Simulation summary

r2SCAN molecular dynamics run on OH + H on Ge(100)-(2×1), one each per dimer, OH same-side along the row, recoil ejection of GeH from the surface, T = 0 K, supercell area 1.28 nm², one trajectory following a 8.223 eV outward normal recoil of the whole GeH species, with its Ge atom 2.12 Å deeper than the topmost atom and 3 Ge–Ge bonds to the surface finished: Δr_max of the slab atoms as the ejected GeH comes clear = 1.80 Å
HSE06 on r2SCAN+rVV10 geometries run on single-layer GaSe stacked on polar single-layer CuBiP2Se6, √3×√3-on-1×1 heterostructure, rotation angle θ = 30°, misfit strain in the polar layer, which is polarized toward the GaSe on its Cu-containing side (remark: not checked against measurements) finished: computed band-gap energy = 2.2 eV